DFT results

Y$_{3}$ScO (Pm$\bar{3}$m, no. 221) was studied in r2SCAN+rVV10, where its theoretical band gap equals 0.00 eV.
A (10$\bar{1}$2)-oriented surface of In$_{2}$HfF$_{6}$ (P$\bar{3}$m1, no. 164) was studied in r2SCAN, where its surface energy σ equals 0.15 J m-2.
Within the study of a defect (r2SCAN, against HSE06's band edges), P at an interstitial site (P$_{i}$) in Cu$_{2}$CdSnSeS$_{3}$ (Cm, no. 8) is found to have a formation energy of the defect with the Fermi level at mid-gap, under growth conditions that favour it of 2.80 eV and a midgap interstitial formation energy E$_{form}$ relative to the elemental phase of 2.69 eV.
Within HSE06, brannerite-type cadmium metavanadate is found to have a theoretical E$_{g}$ (direct) of 3.75 eV.
Within evGW0 from r2SCAN, Cd$_{2}$ZnS$_{3}$ (Imm2, no. 44) is found to have an evGW0 direct band gap of 2.78 eV.
Gd$_{3}$Al (Pm$\bar{3}$m, no. 221) was studied in r2SCAN, where its ΔE$_{f}$ equals -0.22 eV/atom.
C14 HfAl2 (P63/mmc) was studied in r2SCAN+rVV10, where its elongation of the Wulff polyhedron equals 1.07, its flatness of the equilibrium crystal habit equals 1, its percentage area of the main crystallographic form in the equilibrium habit equals 25 %, its weighted surface energy of the Wulff shape equals 1.99 J m-2, its E$_{f}$ of a 5 nm nanoparticle equals -0.253 eV/atom and its particle sphericity from the Wulff construction equals 0.98.
Within r2SCAN+rVV10, ordered Hg$_{0.2}$Cd$_{0.8}$Te (I$\bar{4}$m2, no. 119) is found to have a ΔE$_{f}$ of -0.44 eV/atom.
ZrFe$_{5}$Si$_{3}$ (P4/mmm, no. 123) was studied in r2SCAN, where its formation energy of the most stable exchange antisite pair equals 1.67 eV.
Within r2SCAN, a (10$\bar{1}$10)-oriented surface of Dy$_{5}$S$_{4}$ (R$\bar{3}$m, no. 166) (remark: on (1 0 −1 10), next to Dy) is found to have a r2SCAN E$_{act}$ for H$_{2}$_ads dissociation of 0.04 eV, a final-state energy for H$_{2}$ dissociation onto adjacent sites (r2SCAN) of -1.74 eV and a transition-state (TS) energy for H$_{2}$ splitting at the r2SCAN level of -0.11 eV.
Ga$_{2}$SiTe (I$\bar{4}$2d, no. 122) was studied in r2SCANh, where its theoretical band gap equals 1.51 eV.
Zn2In2O5 (R3m) was studied in HSE06 with spin-orbit coupling where it matters, over all directions, where its electron effective mass m* equals 0.24 mₑ.